Computed values

r2SCAN meta-GGA predicts that orthorhombic NpPt intermetallic in Cmcm, No. 63 ((001) plane strained biaxially by +3%, remaining dimensions unchanged) has a magnetization M of 2.1 Bohr magnetons per atom.
DFT-LDA gives PuNi3-type YNi3 a magnetization M of 0.0 Bohr magnetons per atom. In the lab, it shows a saturation moment per atom of 0.03 μB (magnetic measurement).
r2SCAN+SOC predicts that MnZn in P4/mmm has a magnetization M of 1.9 Bohr magnetons per atom.
HISS gives tetragonal MnPt3Ni12 intermetallic in P4/mmm, No. 123 a magnetization M of 0.9 Bohr magnetons per atom.